At the r2SCAN+U level, tetragonal SrMg30FeO32 [No. 123] shows a hydrostatic pressure coefficient of the energy gap of 39.1 meV/GPa, a calculated hydrostatic deformation potential of the gap (dE_g/dlnV) of -6.31 eV, a d ln M/d ln V of 0.00 and a B of 161 GPa.
At the r2SCAN level, orthorhombic LiMg3(PO4)(P2O7) [No. 62] shows a hydrostatic pressure coefficient of the energy gap of 59.6 meV/GPa, a calculated hydrostatic deformation potential of the gap (dE_g/dlnV) of -5.39 eV, a calculated direct band gap deformation potential ∂Eg,dir/∂ln V of -5.33 eV and a B of 90.5 GPa.
According to r2SCAN+U, monoclinic Cr2(PO4)(P2O7) [No. 15] has a hydrostatic pressure coefficient of the energy gap of -5.1 meV/GPa, a calculated hydrostatic deformation potential of the gap (dE_g/dlnV) of 0.45 eV, a calculated direct band gap deformation potential ∂Eg,dir/∂ln V of 1.25 eV, a d ln M/d ln V of 0.23 and a B of 88.3 GPa.
According to r2SCAN, monoclinic NaTbSi2O6 [No. 14] (remark: 4f levels left out) has a hydrostatic pressure coefficient of the energy gap of 73.0 meV/GPa, a calculated hydrostatic deformation potential of the gap (dE_g/dlnV) of -5.06 eV, a calculated direct band gap deformation potential ∂Eg,dir/∂ln V of -5.01 eV and a B of 69.3 GPa.